Relaxed structures from a DFT study of these cases:
- an O vacancy with added H near the interface of HfO2 on GaN(0001)
- an O vacancy near the interface of HfO2 on GaN(0001)

They can include metastable forms and reference structures, such as a clean host or a free molecule. Learned potentials proposed many of the starting structures, and made any amorphous part.

A periodic cell (Ga75H5Hf36N75O72, charge +1), relaxed in r2SCAN:
263
Lattice="11.4785 0 0 -0.4415 11.47 0 0.3635 -0.1144 23.3649" pbc="T T T"
N 6.723 0.453 0.081
N 8.952 2.631 0.117
N 5.769 3.446 0.099
N 2.569 4.058 0.079
N 4.848 6.436 0.147
N 10.266 7.899 0.067
N 1.003 10.28 0.087
N 0.596 1.691 0.187
N 10.975 4.751 0.172
N 1.82 7.067 0.232
N 6.991 8.671 0.196
N 4.14 9.38 0.173
N 8.007 5.671 0.27
N 9.343 10.973 0.278
N 3.669 1.033 0.365
Ga 4.364 4.621 0.749
Ga 0.538 8.469 0.733
Ga 8.821 9.115 0.666
Ga 8.487 0.874 0.803
Ga 7.541 3.828 0.802
Ga 1.236 5.282 0.85
Ga 9.831 6.142 0.824
Ga 5.828 10.109 0.826
Ga 2.801 10.646 0.77
Ga 0.118 -0.001 0.922
Ga 5.398 1.681 0.861
Ga 2.256 2.269 0.909
Ga 10.737 2.953 0.859
Ga 6.625 6.898 0.942
Ga 3.548 7.671 0.942
N 4.423 4.621 2.738
N 0.493 8.442 2.716
N 8.868 9.183 2.686
N 0.055 -0.007 2.836
N 8.453 0.8 2.753
N 5.368 1.588 2.795
N 2.262 2.311 2.838
N 10.66 3.046 2.812
N 7.558 3.859 2.763
N 1.339 5.355 2.791
N 9.76 6.146 2.776
N 6.647 6.899 2.845
N 5.799 10.02 2.78
N 2.713 10.715 2.751
N 3.559 7.676 2.851
Ga 6.692 0.314 3.423
Ga 3.599 1.027 3.406
Ga 8.881 2.576 3.414
Ga 5.779 3.378 3.403
Ga 2.679 4.105 3.431
Ga 11.06 4.846 3.428
Ga 8.003 5.633 3.431
Ga 4.872 6.382 3.438
Ga 1.772 7.149 3.413
Ga 10.197 7.943 3.374
Ga 7.117 8.717 3.388
Ga 4.038 9.473 3.42
Ga 0.957 10.194 3.417
Ga 9.304 10.952 3.393
Ga 0.492 1.785 3.459
N 10.186 7.931 5.341
N 7.101 8.701 5.349
N 6.67 0.287 5.367
N 3.576 1.032 5.358
N 0.47 1.797 5.398
N 8.865 2.574 5.366
N 5.778 3.354 5.358
N 2.673 4.105 5.38
N 11.061 4.859 5.379
N 7.986 5.638 5.381
N 4.88 6.4 5.38
N 1.78 7.149 5.372
N 4.018 9.454 5.37
N 0.924 10.204 5.373
N 9.298 10.973 5.354
Ga 11.505 0.007 5.999
Ga 8.432 0.791 6.002
Ga 5.34 1.557 5.976
Ga 2.244 2.305 5.986
Ga 10.624 3.08 6.023
Ga 7.55 3.848 6.005
Ga 4.443 4.615 5.988
Ga 1.338 5.369 6.024
Ga 9.757 6.151 6.007
Ga 6.651 6.923 5.988
Ga 3.546 7.675 5.996
Ga 0.46 8.424 6.008
Ga 8.862 9.193 6.003
Ga 5.781 9.971 5.997
Ga 2.689 10.721 5.996
N 5.332 1.546 7.925
N 2.233 2.298 7.931
N 4.439 4.615 7.928
N 6.634 6.934 7.947
N 2.673 10.715 7.947
N 11.489 0.014 7.959
N 8.417 0.791 7.954
N 10.619 3.079 7.976
N 7.552 3.848 7.963
N 1.325 5.357 7.993
N 9.754 6.149 7.963
N 3.53 7.674 7.96
N 0.447 8.416 7.967
N 8.851 9.191 7.963
N 5.761 9.972 7.952
Ga 3.566 1.033 8.543
Ga 5.764 3.335 8.524
Ga 2.681 4.076 8.537
Ga 7.978 5.665 8.543
Ga 6.655 0.28 8.58
Ga 0.464 1.807 8.591
Ga 8.875 2.556 8.631
Ga 4.865 6.401 8.555
Ga 1.769 7.148 8.601
Ga 10.162 7.923 8.641
Ga 7.085 8.718 8.61
Ga 4.003 9.454 8.589
Ga 0.9 10.204 8.552
Ga 9.274 10.975 8.593
Ga 11.023 4.846 8.667
N 6.649 0.287 10.539
N 3.581 1.021 10.489
N 0.487 1.789 10.545
N 5.754 3.343 10.462
N 2.7 4.042 10.488
N 7.964 5.696 10.482
N 4.842 6.399 10.512
N 0.887 10.194 10.507
N 8.85 2.557 10.607
N 11.001 4.834 10.648
N 1.748 7.124 10.591
N 10.146 7.936 10.611
N 7.06 8.749 10.575
N 3.987 9.459 10.559
N 9.253 10.989 10.55
Ga 11.479 0.008 11.035
Ga 7.525 3.899 10.962
Ga 5.335 1.573 11.107
Ga 2.258 2.262 11.084
Ga 4.449 4.603 11.084
Ga 1.337 5.27 11.054
Ga 6.627 6.946 11.067
Ga 2.641 10.728 11.102
Ga 8.385 0.776 11.21
Ga 3.526 7.674 11.152
Ga 0.43 8.448 11.167
Ga 5.732 10.027 11.227
Ga 9.687 6.152 11.288
Ga 8.825 9.214 11.299
Ga 10.616 3.022 11.531
O 7.38 4.118 12.8
O 5.303 1.547 12.941
O 1.748 5.091 12.894
O 6.368 6.991 12.911
H 8.842 9.398 12.859
O 2.429 10.941 12.936
O 11.362 -0.043 12.955
O 2.363 2.214 13.05
O 4.508 4.499 12.988
O 3.421 7.792 13.024
O 9.429 6.282 13.105
O 0.656 8.511 13.07
O 5.599 10.141 13.126
O 8.203 0.758 13.193
H 10.087 10.982 13.182
Hf 1.585 6.894 13.86
Hf 0.334 1.857 14.046
Hf 7.956 2.65 14.022
Hf 5.253 8.322 14.025
Hf 3.954 0.786 14.089
Hf 2.957 3.917 14.098
Hf 6.186 5.268 14.073
Hf 1.381 9.929 14.504
Hf 7.081 11.061 14.831
O 9.257 3.84 14.918
O 4.851 6.494 14.865
O 7.039 8.957 14.884
O 6.294 3.421 15.024
O 0.037 6.008 14.969
Hf 9.455 5.985 15.006
O 1.257 0.429 15.074
O 1.215 3.267 15.177
O 2.582 5.573 15.291
O 5.623 0.458 15.443
O 10.424 1.641 15.404
O 2.023 8.06 15.412
O 3.049 10.637 15.357
O 3.746 2.383 15.48
O 7.443 5.974 15.509
O 7.848 1.528 15.783
O 8.817 10.611 15.82
O -0.069 9.673 15.852
O 4.573 8.676 16.013
O 9.637 7.698 16.267
Hf 0.894 4.884 16.459
Hf 3.705 6.949 16.468
Hf 11.07 -0.003 16.565
Hf 7.989 8.81 16.646
Hf 5.941 2.209 16.712
Hf 9.33 2.857 16.855
Hf 4.374 10.56 16.901
O 6.472 10.282 16.984
O 9.294 5.053 17.088
O 5.082 5.399 17.084
Hf 2.585 2.179 17.306
O 2.53 4.281 17.436
Hf 11.406 8.358 17.446
O 7.418 3.307 17.525
O 0.913 1.167 17.606
O 11.25 3.625 17.553
Hf 7.15 5.403 17.596
O 0.376 6.325 17.732
O 3.532 0.461 17.866
O 7.079 7.462 17.9
O 9.912 1.257 18.005
O 1.759 8.86 17.995
O 6.025 0.736 18.224
O 4.472 2.778 18.195
O 10.671 10.14 18.198
O 3.436 6.779 18.506
O 8.267 9.55 18.688
O 4.558 9.67 18.72
Hf 4.049 4.805 18.763
Hf 10.295 5.447 18.869
Hf 6.482 10.523 19.137
Hf 11.454 2.175 19.209
O 8.35 5.739 19.243
O 10.254 7.593 19.172
O 2.011 2.677 19.343
O 6.018 4.828 19.294
Hf 2.933 8.702 19.539
Hf 4.398 1.026 19.743
O 9.984 3.578 19.655
Hf 7.986 7.642 19.815
Hf 9.732 10.453 19.947
O 8.426 0.159 20.391
O 11.474 0.526 20.386
O 2.618 10.536 20.394
O 6.481 8.926 20.455
O 5.832 -0.027 20.711
O 5.614 2.426 20.733
O 1.551 5.071 20.772
O 1.492 7.689 20.794
O 4.049 4.689 20.917
O 4.083 7.671 20.99
O 11.385 9.725 21.016
O 10.239 5.805 21.08
O 9.135 8.779 21.097
Hf 6.188 4.409 21.216
O 2.987 1.411 21.268
O 11.634 2.862 21.285
O 7.948 3.357 21.309
O 6.905 6.48 21.293
Hf 10.949 7.747 21.281
Hf 2.089 3.272 21.437
Hf 7.18 1.315 21.499
Hf 1.171 11.22 21.521
Hf 9.976 3.882 21.718
Hf 2.753 6.333 21.657
Hf 5.761 8.031 22.069
H 8.248 5.795 22.645
H 9.757 10.928 22.629
H 3.981 1.018 22.713

A periodic cell (Ga75H5Hf36N75O72, net moment 1 μB), relaxed in r2SCAN:
263
Lattice="11.4785 0 0 -0.4415 11.47 0 0.3635 -0.1144 23.3649" pbc="T T T"
N 6.717 0.416 0.08
N 8.947 2.597 0.071
N 5.779 3.368 0.073
N 2.567 3.972 0.102
N 10.979 4.719 0.141
N 4.892 6.374 0.11
N 1.832 7.019 0.132
N 10.249 7.87 0.094
N 0.996 10.247 0.105
N 0.571 1.583 0.175
N 6.999 8.631 0.199
N 4.162 9.339 0.204
N 8.011 5.632 0.265
N 9.328 10.922 0.323
N 3.67 0.972 0.363
Ga 4.372 4.561 0.718
Ga 0.554 8.425 0.702
Ga 8.815 9.074 0.724
Ga 8.482 0.841 0.782
Ga 10.733 2.905 0.815
Ga 7.546 3.784 0.78
Ga 1.261 5.255 0.798
Ga 9.836 6.104 0.824
Ga 5.839 10.074 0.84
Ga 2.797 10.59 0.764
Ga 5.393 1.62 0.875
Ga 2.247 2.197 0.891
Ga 6.632 6.855 0.94
Ga 3.552 7.598 0.886
Ga -0.337 11.381 0.983
N 8.47 0.76 2.748
N 4.446 4.568 2.717
N 0.515 8.388 2.704
N 8.883 9.133 2.723
N 5.382 1.538 2.805
N 2.271 2.254 2.826
N 10.679 2.999 2.783
N 7.578 3.812 2.751
N 1.359 5.312 2.759
N 9.779 6.097 2.777
N 6.667 6.85 2.845
N 3.579 7.615 2.813
N 5.827 9.973 2.794
N 2.731 10.663 2.755
N -0.374 11.411 2.878
Ga 6.716 0.27 3.432
Ga 3.611 0.976 3.409
Ga 8.905 2.531 3.411
Ga 5.801 3.332 3.401
Ga 2.698 4.054 3.407
Ga 11.087 4.796 3.413
Ga 8.023 5.583 3.432
Ga 4.889 6.328 3.428
Ga 1.798 7.099 3.4
Ga 10.226 7.89 3.382
Ga 7.131 8.661 3.41
Ga 4.058 9.414 3.404
Ga 0.983 10.136 3.425
Ga 9.31 10.911 3.413
Ga 0.506 1.745 3.462
N 6.71 0.24 5.375
N 3.607 0.989 5.359
N 0.501 1.759 5.398
N 8.905 2.525 5.372
N 5.814 3.308 5.356
N 2.709 4.06 5.366
N 11.095 4.812 5.375
N 8.017 5.587 5.386
N 4.913 6.349 5.376
N 1.816 7.105 5.363
N 10.219 7.881 5.354
N 7.133 8.644 5.367
N 4.05 9.402 5.362
N 0.957 10.158 5.378
N 9.326 10.928 5.368
Ga 8.469 0.745 6.029
Ga 5.376 1.51 5.977
Ga 2.276 2.264 5.992
Ga 10.663 3.037 6.042
Ga 7.586 3.796 6.013
Ga 4.479 4.566 5.998
Ga 1.377 5.324 6.019
Ga 9.788 6.098 6.018
Ga 6.682 6.865 6.008
Ga 3.583 7.624 5.999
Ga 0.499 8.379 6.013
Ga 8.895 9.149 6.016
Ga 5.813 9.921 6
Ga 2.727 10.675 5.998
Ga 11.098 11.438 6.003
N 5.388 1.496 7.917
N 2.277 2.265 7.934
N 4.495 4.564 7.944
N 5.808 9.916 7.948
N 2.724 10.681 7.946
N 11.539 -0.014 7.953
N 8.476 0.738 7.985
N 10.678 3.042 8.002
N 7.605 3.789 7.969
N 1.377 5.324 7.987
N 9.786 6.095 7.985
N 6.676 6.87 7.973
N 3.579 7.624 7.963
N 0.494 8.383 7.969
N 8.893 9.155 7.973
Ga 5.823 3.27 8.547
Ga 6.699 0.222 8.591
Ga 3.62 1.008 8.551
Ga 0.524 1.76 8.638
Ga 2.728 4.038 8.555
Ga 8.008 5.59 8.58
Ga 4.901 6.35 8.591
Ga 1.816 7.114 8.608
Ga 10.204 7.886 8.626
Ga 7.128 8.664 8.624
Ga 4.048 9.411 8.59
Ga 0.945 10.186 8.559
Ga 9.357 10.93 8.634
Ga 8.934 2.51 8.656
Ga 11.092 4.814 8.677
N 6.71 0.204 10.536
N 3.655 1.019 10.476
N 5.835 3.258 10.476
N 2.76 4.03 10.49
N 7.985 5.598 10.542
N 4.035 9.418 10.546
N 0.944 10.19 10.492
N 0.57 1.757 10.591
N 8.944 2.495 10.631
N 4.867 6.349 10.57
N 1.795 7.113 10.593
N 10.189 7.899 10.59
N 7.111 8.676 10.578
N 9.377 10.93 10.597
N 11.091 4.838 10.684
Ga 7.579 3.778 11.069
Ga 4.52 4.512 11.112
Ga 1.448 5.264 11.132
Ga 6.641 6.892 11.104
Ga 0.475 8.452 11.118
Ga 2.711 10.725 11.07
Ga 11.583 -0.019 11.229
Ga 8.459 0.685 11.166
Ga 5.408 1.492 11.177
Ga 2.356 2.266 11.167
Ga 9.736 6.124 11.193
Ga 3.555 7.664 11.184
Ga 8.875 9.176 11.323
Ga 5.774 9.946 11.26
Ga 10.747 3.01 11.525
O 7.553 3.741 12.947
O 4.788 4.189 12.943
O 2.065 5.284 12.928
H 8.832 9.23 12.878
O 2.51 11.021 12.856
O 5.411 1.258 12.985
H 8.281 6.815 12.985
O 6.551 6.883 12.99
O 0.623 8.631 12.996
O 0.317 0.06 13.11
O 8.299 0.577 13.096
O 2.602 2.394 13.062
O 9.193 6.435 13.056
O 3.402 7.891 13.071
O 5.658 9.907 13.127
Hf 0.584 1.939 13.906
Hf 8.824 2.432 13.883
Hf 1.556 7.063 13.878
Hf 3.903 0.846 14.148
Hf 6.36 5.046 14.095
Hf 5.154 8.032 14.182
Hf 3.259 4.272 14.279
Hf 1.223 10.227 14.325
O 11.411 6.009 14.641
O 4.69 6.066 14.559
Hf 6.862 11.076 14.604
O 9.198 4.08 14.986
O 6.83 8.988 14.987
O 1.848 0.826 15.102
O 1.42 3.409 15.143
Hf 9.454 6.185 15.145
O 3.066 10.48 15.18
O 10.433 1.799 15.321
O 2.406 5.876 15.41
O 7.759 1.742 15.52
O 3.965 2.527 15.466
O 7.453 6.227 15.529
O 1.489 8.264 15.479
O 5.573 0.395 15.553
O 6.01 4.08 15.793
O 11.325 10.121 15.797
O 8.543 10.744 15.857
O 4.3 8.389 16.089
Hf 0.685 4.931 16.305
O 9.681 7.931 16.264
Hf 10.746 0.177 16.64
Hf 6.003 2.213 16.707
Hf 7.846 8.911 16.679
Hf 9.362 3.093 16.866
O 9.941 5.279 16.903
Hf 4.186 10.398 16.852
Hf 2.515 2.195 17.015
Hf 2.978 7.128 16.963
O 6.231 10.177 17.144
Hf 0.018 8.588 17.205
O 2.399 4.317 17.346
O 4.645 5.85 17.28
Hf 6.674 5.454 17.428
O 0.846 1.188 17.543
O 0.717 6.585 17.485
O 7.55 3.463 17.572
O 11.355 3.577 17.566
O 3.547 0.515 17.711
O 6.925 7.498 17.869
O 2.055 8.909 17.855
O 9.802 1.416 18.018
O 4.417 2.83 18.101
O 10.631 10.202 18.19
O 6.121 0.934 18.359
O 8.19 9.595 18.68
Hf 3.805 4.734 18.781
O 4.422 9.84 18.846
Hf 10.383 5.623 18.892
O 8.408 5.8 18.857
O 3.06 6.725 19.032
O 10.456 7.656 19.119
Hf 11.527 2.261 19.183
O 5.851 4.856 19.239
Hf 6.371 10.584 19.175
O 2.118 2.722 19.322
Hf 4.315 1.162 19.625
O 10.078 3.716 19.644
Hf 7.897 7.598 19.714
Hf 2.857 8.919 19.708
Hf 9.646 10.494 19.949
O 11.409 0.571 20.304
O 8.356 0.182 20.44
O 6.425 8.923 20.436
O 2.343 10.708 20.36
O 5.701 0.069 20.747
O 5.536 2.517 20.692
O 1.348 5.122 20.717
O 1.349 7.898 20.841
O 3.888 4.708 20.939
O 9.035 8.746 20.99
O 10.066 5.902 21.079
O 3.999 7.902 21.11
Hf 6.145 4.42 21.156
O 6.883 6.465 21.171
O 11.158 9.874 21.246
O 2.955 1.488 21.326
O 11.669 2.849 21.292
O 7.923 3.428 21.264
Hf 10.838 7.84 21.3
Hf 2.129 3.346 21.429
Hf 2.623 6.436 21.427
Hf 7.085 1.352 21.505
Hf 1.444 -0.056 21.619
Hf 9.988 3.92 21.679
Hf 5.772 8.025 22.066
H 8.274 5.753 22.638
H 3.993 0.959 22.709
H 9.793 10.808 22.676

A periodic cell (Ga75H5Hf36N75O72, net moment 1 μB), relaxed in r2SCAN:
263
Lattice="11.4785 0 0 -0.4415 11.47 0 0.3635 -0.1144 23.3649" pbc="T T T"
N 6.723 0.417 0.07
N 8.958 2.602 0.061
N 5.785 3.368 0.07
N 2.577 3.973 0.11
N 10.989 4.725 0.127
N 4.904 6.373 0.102
N 1.841 7.02 0.131
N 10.257 7.87 0.078
N 1.003 10.246 0.102
N 0.578 1.59 0.167
N 7.009 8.633 0.196
N 4.173 9.34 0.2
N 8.02 5.633 0.256
N 9.336 10.924 0.313
N 3.678 0.97 0.37
Ga 4.384 4.562 0.722
Ga 0.559 8.424 0.7
Ga 8.825 9.076 0.72
Ga 8.489 0.844 0.773
Ga 10.739 2.914 0.808
Ga 7.555 3.783 0.773
Ga 1.267 5.258 0.801
Ga 9.845 6.104 0.817
Ga 5.847 10.076 0.839
Ga 2.806 10.588 0.767
Ga 5.402 1.62 0.875
Ga 2.253 2.193 0.898
Ga 6.641 6.856 0.939
Ga 3.565 7.599 0.883
Ga -0.332 11.388 0.978
N 8.475 0.76 2.741
N 7.583 3.812 2.745
N 4.451 4.569 2.718
N 0.518 8.388 2.701
N 8.89 9.133 2.718
N 5.387 1.537 2.805
N 2.274 2.254 2.829
N 10.684 3.001 2.777
N 1.363 5.313 2.759
N 9.784 6.098 2.771
N 6.672 6.851 2.842
N 3.584 7.615 2.81
N 5.832 9.973 2.792
N 2.734 10.662 2.756
N -0.369 11.413 2.874
Ga 6.723 0.27 3.431
Ga 3.615 0.975 3.41
Ga 8.91 2.531 3.41
Ga 5.807 3.332 3.4
Ga 2.702 4.055 3.409
Ga 11.089 4.797 3.415
Ga 8.028 5.583 3.431
Ga 4.895 6.33 3.429
Ga 1.801 7.1 3.401
Ga 10.229 7.889 3.384
Ga 7.138 8.662 3.41
Ga 4.062 9.414 3.405
Ga 0.985 10.136 3.427
Ga 9.314 10.912 3.413
Ga 0.508 1.746 3.464
N 6.713 0.238 5.374
N 3.606 0.988 5.359
N 0.5 1.759 5.399
N 8.908 2.523 5.371
N 5.816 3.308 5.355
N 2.708 4.061 5.367
N 11.094 4.812 5.375
N 8.019 5.586 5.383
N 4.915 6.35 5.375
N 1.813 7.106 5.364
N 10.219 7.878 5.354
N 7.137 8.644 5.366
N 4.05 9.402 5.361
N 0.955 10.156 5.381
N 9.329 10.926 5.369
Ga 8.472 0.743 6.033
Ga 5.377 1.509 5.974
Ga 2.275 2.264 5.994
Ga 10.664 3.038 6.048
Ga 7.589 3.796 6.013
Ga 4.479 4.566 5.996
Ga 1.373 5.325 6.023
Ga 9.787 6.097 6.026
Ga 6.686 6.865 6.009
Ga 3.582 7.625 5.999
Ga 0.495 8.378 6.023
Ga 8.898 9.146 6.024
Ga 5.814 9.919 6
Ga 2.725 10.674 6.002
Ga 11.098 11.438 6.009
N 5.384 1.492 7.913
N 2.272 2.265 7.935
N 4.492 4.564 7.939
N 5.804 9.914 7.948
N 2.717 10.678 7.949
N 11.537 -0.012 7.961
N 8.476 0.733 7.99
N 10.677 3.042 8.008
N 7.606 3.786 7.968
N 1.368 5.324 7.99
N 9.779 6.09 7.989
N 6.678 6.872 7.971
N 3.572 7.625 7.959
N 0.481 8.38 7.981
N 8.897 9.15 7.981
Ga 3.616 1.007 8.548
Ga 5.822 3.269 8.537
Ga 6.695 0.22 8.589
Ga 0.52 1.762 8.648
Ga 2.722 4.041 8.552
Ga 8.005 5.588 8.596
Ga 4.902 6.355 8.583
Ga 1.81 7.112 8.611
Ga 7.128 8.667 8.628
Ga 4.043 9.409 8.592
Ga 0.937 10.183 8.568
Ga 9.358 10.922 8.646
Ga 8.933 2.508 8.657
Ga 11.081 4.816 8.699
Ga 10.193 7.869 8.658
N 6.701 0.203 10.536
N 3.647 1.018 10.472
N 5.829 3.254 10.462
N 2.756 4.035 10.487
N 4.027 9.415 10.549
N 0.932 10.188 10.505
N 0.566 1.76 10.607
N 8.944 2.487 10.635
N 7.966 5.588 10.55
N 4.871 6.362 10.55
N 1.787 7.113 10.595
N 10.173 7.871 10.624
N 7.112 8.693 10.581
N 9.378 10.919 10.612
N 11.077 4.836 10.696
Ga 8.454 0.675 11.15
Ga 7.573 3.767 11.072
Ga 4.523 4.526 11.075
Ga 1.434 5.263 11.131
Ga 6.659 6.911 11.104
Ga 0.457 8.444 11.122
Ga 2.704 10.724 11.067
Ga 11.578 -0.014 11.247
Ga 5.401 1.496 11.166
Ga 2.358 2.271 11.168
Ga 3.551 7.655 11.18
Ga 9.694 6.102 11.322
Ga 5.764 9.947 11.267
Ga 8.873 9.157 11.355
Ga 10.742 3.024 11.53
O 7.539 3.675 12.948
O 4.821 4.254 12.91
O 2.064 5.285 12.93
H 8.835 9.23 12.907
O 2.497 11.043 12.851
O 5.396 1.287 12.974
O 6.38 6.985 12.956
O 0.605 8.639 13.005
O 0.308 0.088 13.14
O 8.29 0.562 13.098
O 2.604 2.416 13.064
O 9.184 6.209 13.104
O 3.362 7.881 13.072
O 5.598 9.939 13.134
Hf 0.603 1.966 13.923
Hf 8.802 2.36 13.871
Hf 1.518 7.052 13.88
Hf 6.396 5.194 13.96
Hf 3.905 0.857 14.141
Hf 5.097 8.087 14.172
Hf 3.303 4.315 14.266
Hf 1.23 10.226 14.316
O 4.699 6.04 14.603
Hf 6.843 11.083 14.645
O 11.415 5.971 14.654
Hf 9.418 6.266 15.036
O 6.799 9.014 14.974
O 1.897 0.854 15.106
O 1.461 3.404 15.184
O 8.744 4.054 15.151
O 3.074 10.449 15.157
O 10.4 1.941 15.37
H 7.754 4.024 15.44
O 2.408 5.889 15.407
O 7.719 1.649 15.494
O 4.034 2.588 15.455
O 1.459 8.262 15.483
O 5.529 0.397 15.556
O 7.441 6.362 15.57
O 6.246 4.1 15.701
O -0.12 10.168 15.808
O 8.563 10.731 15.86
O 4.292 8.381 16.115
O 9.702 7.972 16.211
Hf 0.693 4.943 16.304
Hf 10.738 0.181 16.639
Hf 7.822 8.86 16.649
Hf 5.992 2.213 16.689
O 9.999 5.228 16.798
Hf 4.174 10.403 16.849
Hf 2.53 2.225 16.986
Hf 9.4 3.091 17.025
Hf 2.985 7.116 16.969
O 6.238 10.192 17.11
Hf 0.023 8.599 17.193
O 4.659 5.805 17.26
O 2.411 4.339 17.369
Hf 6.676 5.481 17.423
O 0.848 1.234 17.519
O 0.717 6.588 17.501
O 7.545 3.423 17.614
O 3.544 0.529 17.693
O 11.404 3.635 17.659
O 6.88 7.518 17.905
O 2.056 8.906 17.855
O 9.831 1.398 18.075
O 4.45 2.853 18.069
O 10.64 10.231 18.177
O 6.107 0.926 18.33
O 8.2 9.588 18.653
Hf 3.815 4.732 18.798
Hf 10.421 5.624 18.837
O 8.446 5.821 18.77
O 4.437 9.82 18.829
O 3.104 6.732 19.025
O 10.456 7.663 19.091
Hf 11.581 2.261 19.208
O 5.869 4.883 19.248
Hf 6.374 10.58 19.152
O 2.205 2.677 19.327
Hf 4.302 1.191 19.605
O 10.046 3.692 19.605
Hf 7.919 7.601 19.701
Hf 2.871 8.918 19.702
Hf 9.65 10.502 19.936
O 11.415 0.578 20.329
O 2.352 10.71 20.342
O 8.354 0.179 20.423
O 6.446 8.933 20.436
O 5.696 0.077 20.72
O 5.537 2.528 20.674
O 1.42 5.101 20.668
O 1.361 7.878 20.828
O 3.924 4.707 20.966
O 10.099 5.89 21.027
O 9.05 8.754 20.977
O 4.013 7.903 21.111
Hf 6.151 4.429 21.161
O 6.918 6.47 21.166
O 11.179 9.864 21.215
O 2.963 1.476 21.35
O 11.691 2.888 21.271
O 7.926 3.424 21.258
Hf 10.85 7.84 21.284
Hf 2.646 6.438 21.433
Hf 7.077 1.345 21.488
Hf 2.167 3.343 21.453
Hf 1.462 -0.07 21.621
Hf 9.982 3.918 21.65
Hf 5.793 8.029 22.059
H 8.274 5.759 22.631
H 3.996 0.956 22.716
H 9.8 10.812 22.666
